We ran HSE06 hybrid DFT on RuNi$_4$Al$_5$(101) surface (No. 83) (10.7 Å thin film) (remark: doubtful: it includes the strain energy of another functional's geometry) and found that its E$_{surf}$ is 2.35 J/m².
When Co-site Rh (site 1 of 2) in Sr$_2$Co$_2$O$_5$ (No. 8) (1/8 substitution) is calculated with DFT (PBEsol), the cell length a is 7.713 angstrom, the cell parameter along the b axis is 15.46 angstrom, the c-axis lattice parameter is 5.415 angstrom, the average nearest-neighbor distance at the 4-coordinate dopant site is 1.994 angstrom and the volume change per atom is 1.433 %.
When a neutral Ti vacancy defect in Ti$_2$Ru$_3$Ga (No. 123) (24-atom supercell) is calculated with HSE06 hybrid DFT, the average DOS within approximately ±0.4 eV of the Fermi level is 0.437 states/eV per atom.
When a neutral Au vacancy defect in CrAuSe$_4$ (No. 10) (24-atom supercell) is calculated with M06 (remark: doubtful), the total magnetic moment per cell is 0.000 μB and the maximum local spin moment is 3.326 μB.
We ran r2SCAN meta-GGA on a sheet of Zr2VSe6 and found that its average DOS within approximately ±0.4 eV of the Fermi level is 0.336 states/eV per atom, its spin polarization near the Fermi level is 72.50 % and its maximum local spin moment is 1.315 μB.
We ran WC on BiAlO$_3$(001) surface (No. 54) (19.6 Å thin film) (remark: doubtful: it includes the strain energy of another functional's geometry) and found that its E$_{surf}$ is 1.54 J/m².
We ran HSE06 hybrid DFT on the neutral Au self-interstitial in Ca$_3$Au$_4$Zn$_2$In$_2$ (No. 164) (33-atom cell, μ$_i$ = μ$_i$(pure element)) (remark: doubtful: it includes the strain energy of another functional's geometry) and found that its defect formation energy is -0.18 eV.
We ran HSE06 hybrid DFT on Br-site S (site 2 of 2) in FeZrBr$_6$ (No. 12) (1/24 substitution) (remark: doubtful: the run may have ended in a false, metastable or unconverged electronic or spin state) and found that its maximum local spin moment is 3.641 μB.
When Ag$_2$SiTe$_3$(010) surface (No. 44) (6.5 Å thin film) is calculated with SCAN (remark: doubtful: it includes the strain energy of another functional's geometry), the E$_{surf}$ is 0.22 J/m².
When Th$_2$Ge(101) surface (No. 140) (4.6 Å thin film) is calculated with r2SCAN meta-GGA, the average DOS within approximately ±0.2 eV of the Fermi level is 0.908 states/eV per atom.
We ran HSE06+D3 on a sheet of HfTe5 (Cm) (3 layers) (remark: doubtful) and found that its ionization potential (IP) is 4.91 eV.
When BaYBi(100) surface (No. 139) (9.8 Å thin film) is calculated with r2SCAN meta-GGA, the average DOS within approximately ±0.2 eV of the Fermi level is 1.117 states/eV per atom.